compound & symmetry & case & theory & result \\
\hline
tetragonal CrInFBr$_{2}$ & P4/mmm & - & PBEsol & bulk modulus K 48 GPa \\
orthorhombic Cu$_{2}$Ag & Cmcm & - & r2SCAN & volume 13.5 Å³/atom \\
ErHCl & - & nanosheet & r²SCAN+D3(BJ) & density of electronic states g(E) within roughly 0.2 eV on either side of the Fermi level 2.083 states/eV per atom; spin polarization near E$_{F}$ -97.15 %; maximum atom-resolved spin moment 2.789 μB \\
Ta6AlGa & Amm2 & 1 + 1 superlattice & PBEsol & reflectance (589 nm) 53.27 %; refractive index at 589 nm 3.396; refractive index at 193 nm 1.591 \\